Calculated properties

When the aqueous cleavage of the Zn-O bond of Zn(OH)(H2O)2-OIn(OH)2(H2O) (a cluster model of an oxide of In, Ga, Zn or Sn, such as IGZO or ITO) by oxalic acid (3 further explicit waters, etchant at 1 mol/L, a path on which the metal first binds the new group) is calculated with r2SCAN-D4/SMD//B3LYP-D4 (remark: this method missed its lab check; the metal has fewer neighbors than in many solids, so may react far more easily than its film; the metal may hold too few waters; ωB97M-V's barriers on metals are below measured ones; forms with a further bridge, which can be much lower, were left out), the Gibbs energy barrier at 25 °C (largest rise from the reactants or any minimum reached first) is 30.4 kJ/mol and the log10 of the Eyring rate per bond in s⁻¹ (25 °C, 1 mol/L of etchant) is 7.5.

We ran ωB97M-V/SMD//B3LYP-D4 on the wet-etch step in which aqueous HF$_{2}$⁻ breaks the Ge-Si bond of the SiGe cluster model Ge(OH)F$_{2}$-SiH$_{3}$ (3 additional explicit water molecules, 1 M etchant, associative mechanism) (remark: this method missed its lab check; ωB97M-V's barriers for Ge and SiGe are far above those from measured etch rates) and found that its Gibbs energy barrier at 25 °C (largest rise from the reactants or any minimum reached first, even off the path) is 150.3 kJ/mol, its log10 of the Eyring rate per bond in s⁻¹ (25 °C, 1 mol/L of etchant) is -13.5 and its log10 of the second-order Eyring rate constant per bond in L mol⁻¹ s⁻¹ (25 °C, dilute limit) is -13.0.

When the reaction of F⁻ in water that breaks the Si-O bond of Si(CH$_{2}$Cl)(CH$_{3}$)$_{2}$-OSiH$_{3}$ (cluster model of a silylated oxide or low-k film) (3 additional explicit water molecules, 1 M etchant, associative mechanism) is calculated with ωB97M-V/SMD//B3LYP-D4 (remark: this method missed its lab check), the Gibbs energy barrier at 25 °C (largest rise from the reactants or any minimum reached first) is 80.5 kJ/mol, the log10 of the Eyring rate per bond in s⁻¹ (25 °C, 1 mol/L of etchant) is -1.3 and the log10 of the second-order Eyring rate constant per bond in L mol⁻¹ s⁻¹ (25 °C, dilute limit) is -1.3.

When the aqueous cleavage of the Si-N bond of Si(NHSiH3)2F-NHSiH3 (a cluster model of silicon nitride) by water (helped by HF) (3 further explicit waters, etchant at 1 mol/L, associative path) is calculated with ωB97M-V/C-PCM//B3LYP-D4 (remark: this method missed its lab check; another of the molecules may react from a side branch more easily; ωB97M-V's Si-N barriers are far below those from measured etch rates), the Gibbs energy barrier at 25 °C (largest rise from the reactants or any minimum reached first) is 68.9 kJ/mol.

When the oxidation of the Zn–S bond in the ZnS cluster model Zn(OH)(H$_{2}$O)$_{2}$-SH by H$_{2}$O$_{2}$ in aqueous solution (3 extra explicit H2O, [etchant] = 1 M, multistep oxidation pathway) is calculated with ωB97M-V/SMD//B3LYP-D4 (remark: this method missed its lab check; probably too high, as this functional overestimates saddles with a long O-O bond; the metal has fewer neighbors than in many solids, so may react far more easily than its film; the metal may hold too few waters; ωB97M-V's barriers on metals are below measured ones), the Gibbs energy barrier at 25 °C (largest rise from the reactants or any minimum reached first) is 126.1 kJ/mol and the log10 of the Eyring rate per bond in s⁻¹ (25 °C, 1 mol/L of etchant) is -9.3.

We ran r2SCAN-D4/SMD//B3LYP-D4 on the aqueous cleavage of the Si-O bond of Si(CH=CH2)(CH3)2-OSiH3 (a cluster model of a silylated oxide or low-k film) by HF (3 additional explicit water molecules, 1 M etchant, associative mechanism) (remark: this method missed its lab check) and found that its Gibbs energy barrier at 25 °C (largest rise from the reactants or any minimum reached first) is 93.6 kJ/mol and its log10 of the Eyring rate per bond in s⁻¹ (25 °C, 1 mol/L of etchant) is -3.6.

When the aqueous-phase reaction of OH⁻ with SiH$_{2}$(SiH$_{3}$)-SiH$_{3}$ (Si cluster model) that breaks the Si-Si bond (2 additional explicit water molecules, 1 M etchant, associative mechanism) is calculated with ωB97M-V/SMD//B3LYP-D4 (remark: this method missed its lab check), the Gibbs energy barrier at 25 °C (largest rise from the reactants or any minimum reached first) is 38.4 kJ/mol, the log10 of the Eyring rate per bond in s⁻¹ (25 °C, 1 mol/L of etchant) is 6.1 and the log10 of the second-order Eyring rate constant per bond in L mol⁻¹ s⁻¹ (25 °C, dilute limit) is 6.1.

When the aqueous cleavage of the Mo-O bond of MoO2(OH)-OMoO2OH (a cluster model of MoO3) by H3PO4 (no further explicit waters, etchant at 1 mol/L, a path on which the metal first binds the new group) is calculated with ωB97M-V/SMD//B3LYP-D4 (remark: this method missed its lab check; the metal has fewer neighbors than in many solids, so may react far more easily than its film; the metal may hold too few waters; ωB97M-V's barriers on metals are below measured ones; forms with a further bridge, which can be much lower, were left out), the Gibbs energy barrier at 25 °C (largest rise from the reactants or any minimum reached first) is 35.9 kJ/mol and the log10 of the Eyring rate per bond in s⁻¹ (25 °C, 1 mol/L of etchant) is 6.5.

We ran ωB97M-V/SMD//B3LYP-D4 on the aqueous cleavage of the Si-H bond of SiH2(CH3)-H (a cluster model of hydrogen-rich SiC or SiCO) by F⁻ (3 additional explicit waters, etchant concentration 1 mol/L, associative mechanism, alternative to the lowest-energy path located) (remark: this method missed its lab check; rough, as a constrained structure stands in for a saddle) and found that its Gibbs energy barrier at 25 °C (largest rise from the reactants or any minimum reached first) is 111.1 kJ/mol.

We ran ωB97M-V/SMD//B3LYP-D4 on splitting of Si(CH$_{3}$)(OH)$_{2}$–OSiH$_{3}$ (a cluster mimicking low-k organosilica) at the Si–O bond by HF under aqueous conditions (2 additional explicit water molecules, 1 M etchant, associative mechanism) (remark: this method missed its lab check) and found that its Gibbs energy barrier at 25 °C (largest rise from the reactants or any minimum reached first) is 69.6 kJ/mol, its log10 of the Eyring rate per bond in s⁻¹ (25 °C, 1 mol/L of etchant) is 0.6 and its log10 of the second-order Eyring rate constant per bond in L mol⁻¹ s⁻¹ (25 °C, dilute limit) is 0.6.

When the aqueous cleavage of the Si-H bond of SiH(NH2)2-H (a cluster model of hydrogen-rich nitride or polysilazane) by F⁻ (3 additional explicit water molecules, 1 M etchant, associative mechanism) is calculated with LC-ωPBE-D3(BJ)/SMD//B3LYP-D4 (remark: this method missed its lab check), the Gibbs energy barrier at 25 °C (largest rise from the reactants or any minimum reached first) is 87.2 kJ/mol and the log10 of the Eyring rate per bond in s⁻¹ (25 °C, 1 mol/L of etchant) is -2.5.

We ran PBE0-D3(BJ)/SMD//B3LYP-D4 on the wet-etch step in which aqueous HF$_{2}$⁻ breaks the Ge-Si bond of the SiGe cluster model GeH$_{2}$F-SiH$_{3}$ (3 additional explicit water molecules, 1 M etchant, associative mechanism) (remark: this method missed its lab check; rough, as its top isn't a saddle; ωB97M-V's barriers for Ge and SiGe are far above those from measured etch rates) and found that its Gibbs energy barrier at 25 °C (largest rise from the reactants or any minimum reached first) is 152.9 kJ/mol and its log10 of the Eyring rate per bond in s⁻¹ (25 °C, 1 mol/L of etchant) is -14.0.